Simulation summary

MnFe₅Ga₄ (space group P4/mmm), shear strain of +2.25% between the [100] and [001] directions | GGA-PBEsol | ⟨d_NN⟩ 2.443 Å | smallest first-neighbour distance of iron 2.395 Å
CoPt2Ni5 (space group Cmmm), on the lattice of CoFe2Ni5 | GGA-PBEsol | ⟨d_NN⟩ 2.443 Å | average nearest-neighbor distance at the 12-coordinate Pt site 2.464 Å
SnAt₂ (space group R3̄m), in the PbAt₂ lattice | r2SCAN+rVV10 | ⟨d_NN⟩ 3.281 Å | average nearest-neighbor distance at the 6-coordinate Sn site 3.281 Å
TiTa2Nb4 (space group C2/m), on the lattice of TiTa2W4 | r²SCAN | ⟨d_NN⟩ 2.752 Å | average nearest-neighbor distance at the 14-coordinate Nb site 2.964 Å
stibnite Sb₂S₃ (space group Pnma), shear strain of +1.5% between the [001] and [010] directions | HSE06+D3 | ⟨d_NN⟩ 2.485 Å | smallest first-neighbour distance of antimony 2.447 Å | longest Sb–neighbour distance in the first coordination sphere 2.831 Å
ScPt₃Ge (space group P4mm), in the YPt₃Ge lattice | r²SCAN | ⟨d_NN⟩ 2.500 Å | average nearest-neighbor distance at the 12-coordinate Sc site 3.110 Å
SrPbHfNbO₆ (space group P4/nmm), in the BaPbHfNbO₆ lattice | r²SCAN | ⟨d_NN⟩ 2.205 Å | average nearest-neighbor distance at the 12-coordinate Sr site 2.881 Å
Ba3MoO6 (space group C2/m), +2.25% shear strain between [100] and [010] | HSE | ⟨d_NN⟩ 2.133 Å | smallest first-neighbour distance of molybdenum 1.916 Å | longest Mo–neighbour distance in the first coordination sphere 1.926 Å
corundum-type In2O3 (space group R-3c), +2.25% shear strain between [0001] and [1-100] | HSE | ⟨d_NN⟩ 2.123 Å | smallest first-neighbour distance of oxygen 2.119 Å | longest O–neighbour distance in the first coordination sphere 2.280 Å
Hf₃FeRh₂ (space group P4/mmm), +2.4% biaxial strain parallel to (001), zero out-of-plane strain | r²SCAN | ⟨d_NN⟩ 2.803 Å | smallest first-neighbour distance of rhodium 2.813 Å | longest Rh–neighbour distance in the first coordination sphere 3.294 Å
SnS2, sheet, +2.4% biaxial strain in its plane | r²SCAN | ⟨d_NN⟩ 2.599 Å | distance between the outermost atomic planes 2.864 Å | smallest first-neighbour distance of tin 2.599 Å | longest Sn–neighbour distance in the first coordination sphere 2.599 Å
Au2Ag2Ga (space group P4/mbm), -3% uniaxial strain along [110], other dimensions held | r²SCAN | ⟨d_NN⟩ 2.618 Å | smallest first-neighbour distance of gold 2.512 Å | longest Au–neighbour distance in the first coordination sphere 2.877 Å
Nb5Te2 (space group I4/mmm), +2% biaxial strain in the (001) plane, other dimensions held | r2SCAN+D3(BJ) | ⟨d_NN⟩ 2.897 Å | smallest first-neighbour distance of tellurium 2.879 Å | longest Te–neighbour distance in the first coordination sphere 3.509 Å
TaSiC₂ (space group P4̄m2), in the TiSiC₂ lattice | r²SCAN | ⟨d_NN⟩ 1.933 Å | average nearest-neighbor distance at the 4-coordinate Ta site 2.048 Å
V₃PbC (space group Cmcm), in the V₃GeC lattice | r²SCAN | ⟨d_NN⟩ 2.096 Å | average nearest-neighbor distance at the 8-coordinate Pb site 2.626 Å
InGa₂P₂Sb (space group Imm2), +1.5% biaxial strain parallel to (010), zero out-of-plane strain | r²SCAN | ⟨d_NN⟩ 2.463 Å | smallest first-neighbour distance of antimony 2.656 Å | longest Sb–neighbour distance in the first coordination sphere 2.777 Å